DFT-PBEsol predicts that ordered Sn0.5Ge0.1Si0.4 (R3m) ((11-20)-plane biaxial strain: -1%) has a lattice constant a of 4.194 Å, a lattice constant c of 52.25 Å, a density of 4.826 g/cm³, a mean distance to the nearest neighbour of 2.537 Å, a shortest distance from Ge to its first shell of neighbours of 2.404 Å and a longest distance from Ge to its first shell of neighbours of 2.520 Å.
DFT-HSE06 gives Mg2CdZn2O5 (R3m) (-1.5% uniaxial strain along [0001]) a computed smallest direct gap of 2.124 eV.
vdW-DF predicts that Ni2SSe (R-3m) (remark: without LO-TO splitting) has a highest zone-center phonon of 256 cm-1.
CHGNet 0.3.0 (machine-learned potential) gives Na2MoO4 (Fd-3m) (-1% biaxial strain in the (001) plane) an energy relative to the unstrained cell of 0.771 meV/atom and a mean in-plane stress, positive in tension of -0.840 GPa.
PW91 predicts that Si2CGe (R3m) has a computed band gap of 0.00 eV.
vdW-DF2 gives ordered CdS0.875Se0.125 (P3m1) a volume of 27.9 Å³/atom.
DFT-PBEsol gives Al2Si2O7 (Fd-3m) (at 6 GPa) a volume of 8.2 Å³/atom.
MS2 predicts that ordered Si0.5Sn0.5 (P6_3/mmc) (remark: doubtful: it includes the strain energy of another functional's geometry) has an energy relative to the Cm structure of 88.79 meV/atom.
revPBE gives NbRu3O8 (Cmmm) a volume of 11.2 Å³/atom.
DFT-PBEsol predicts that ordered Si0.5Ge0.5 (P6_3/mmc) has a volume of 17.7 Å³/atom.
HSE06@PBE gives ordered In0.5Al0.5P0.5Sb0.5 (Pmm2) a computed band gap of 0.86 eV.
WC predicts that BaInAs (I4_1md) has a density of states within about 0.2 eV of the Fermi level of 0.366 states/eV per atom.